Formula  Case  Method  Remark  Result
Pm-3m ZrIr3(110) on P41212 SiO2(100)  -  r2SCAN+rVV10 with HSE06 band edges  this method failed a lab check: a barrier's change between two metals on one substrate  electron barrier height 3.92 eV; hole barrier height 3.64 eV
monoclinic HfZrO4 (10-2) [ferroelectric hafnia (210)] on top of orthorhombic Bi2SiO5 (100)  -  r2SCAN+rVV10 with HSE06 band edges  -  valence band discontinuity ΔEv (positive if higher in HfZrO4) -0.23 eV
crystalline Hf3Nb on an a-HfO2 substrate, interfacial oxygen 4.5 nm⁻²  -  r2SCAN meta-GGA  a learned potential made the glass  work function of the separated electrode 3.946 eV; unrelaxed work of separation 3.326 J/m^2
I-42d CuInS2(110) on F-43m GaAs(110)  -  HSE06 hybrid DFT  this method missed its lab check  conduction band discontinuity ΔEc (positive if higher in CuInS2) -0.62 eV
largely disordered LuZr on an a-HfSiO4 substrate, interfacial oxygen 2 nm⁻²  -  r2SCAN with HSE06 band edges  a learned potential made the glass; doubtful  hole barrier height 5.061 eV
CuZn (110)/ruthenium diboride-type OsB2 (110) interface  -  r2SCAN+rVV10  -  reversible work per unit area to separate the interface into two free surfaces 3.04 J/m^2; adhesion energy Wad (capped at twice the metal's surface energy) 3.04 J/m^2; contact angle 28 °; interfacial distance 1.75 Å
R-3c TeO3(10-11) on R-3m Ba2PCl(10-14)  -  r2SCAN+rVV10 with HSE06 band edges  -  valence band discontinuity ΔEv (positive if higher in TeO3) -3.22 eV; conduction band discontinuity ΔEc (positive if higher in TeO3) -1.89 eV
bilayer with WTeS on top of HgI2  -  r2SCAN+rVV10 with HSE06 band edges  -  conduction band discontinuity ΔEc (positive if higher in WTeS) -0.519 eV
hexagonal Ti2AlC (0001) contact on fluorite CaF2 (111)  -  r2SCAN+rVV10 with HSE06 band edges  this method failed a lab check: a barrier's change between two metals on one substrate  electron barrier height 2.12 eV; hole barrier height 7.37 eV
zinc-blende BeTe (110) on top of tetragonal ZnGeAs2 (110)  -  r2SCAN+rVV10 with HSE06 band edges  not checked against measurements  valence band discontinuity ΔEv (positive if higher in BeTe) -0.41 eV; conduction band discontinuity ΔEc (positive if higher in BeTe) 0.96 eV
cubic Rb2S (110) covered by SiC (110) (F-43m)  -  r2SCAN+rVV10  -  work per unit area to separate the interface into two free surfaces 1.02 J/m^2; smallest cross-interface atomic separation 2.24 Å; interfacial dipole energy 3.25 eV
Pmc21 ScAlN2(100) [wurtzite (11-20)] on I-42d ZnSnSb2(110)  -  r2SCAN+rVV10 with HSE06 band edges  -  valence band discontinuity ΔEv (positive if higher in ScAlN2) -1.60 eV; conduction band discontinuity ΔEc (positive if higher in ScAlN2) 2.24 eV
Te impurity on a mixed (Ge,Si) site at the interface between PtSi(110) and Si0.5Ge0.5(111)  sheet concentration of 1.25×10¹⁴ atoms/cm²  r2SCAN meta-GGA  a nearly equal site gives another shift; the Fermi level reaches a band edge; a lone dopant may differ; an idealized interface; this method failed its lab check  n-type SBH 0.20 eV; barrier height for hole injection from the contact 0.39 eV
orthorhombic AlGaN2 (010) [wurtzite (10-10)] on top of monoclinic V2O5 (001)  -  r2SCAN+rVV10 with HSE06 band edges  -  valence band discontinuity ΔEv (positive if higher in AlGaN2) 1.26 eV; conduction band discontinuity ΔEc (positive if higher in AlGaN2) 2.82 eV
orthorhombic Sb2S3 (100) on top of tetragonal AlInP2 (100) [zincblende (110)]  -  r2SCAN+rVV10 with HSE06 band edges  -  valence band discontinuity ΔEv (positive if higher in Sb2S3) 0.06 eV; conduction band discontinuity ΔEc (positive if higher in Sb2S3) -0.34 eV
tetragonal AgAlSe2 (110) on top of tetragonal AgGaSe2 (110), lattice match 3  -  HSE06 hybrid DFT  this method missed its lab check  valence band discontinuity ΔEv (positive if higher in AgAlSe2) -0.30 eV; conduction band discontinuity ΔEc (positive if higher in AgAlSe2) 0.62 eV
Ga2AsP (110) contacted by ScB2  -  r2SCAN with HSE06 band edges  this method failed its lab check  electron barrier height 0.92 eV; hole barrier height 0.89 eV
bilayer with PtSeS on top of BiOBr  -  r2SCAN+rVV10 with HSE06 band edges  this method failed a lab check: barrier for holes  valence band discontinuity ΔEv (positive if higher in BiOBr) -1.192 eV
Nb6C5 on InP(110)  -  r2SCAN with HSE06 band edges  this method failed its lab check  electron barrier height 0.21 eV; hole barrier height 1.12 eV
Cmmm Nb5B6(010) on I-42d MgGeP2(110)  -  r2SCAN+rVV10  this method failed a lab check: work of separation  work per unit area to separate the interface into two free surfaces 3.38 J/m^2
fcc Pd (111) covered by ferroelectric orthorhombic HfO2 (110)  -  r2SCAN+rVV10  an idealized interface; this method failed its lab check  inverse interfacial capacitance density in the optical limit -0.3 m²/F; interface contribution to EOT (frozen ions) -0.1 Å
O-terminated diamond (100) contacted by Ta3B4  -  r2SCAN meta-GGA  -  interfacial energy -2.99 J/m^2
Ge (111) contacted by Cu2Sb  -  r2SCAN with HSE06 band edges  this method failed its lab check  electron barrier height 0.36 eV; hole barrier height 0.29 eV
Cu (111)/B-type pentoxide-type Nb2O5 (111) interface  -  r2SCAN+rVV10  this method failed a lab check: a work of adhesion's change between two substrates  reversible work per unit area to separate the interface into two free surfaces 0.90 J/m^2; adhesion energy Wad (capped at twice the metal's surface energy) 0.90 J/m^2; contact angle 121 °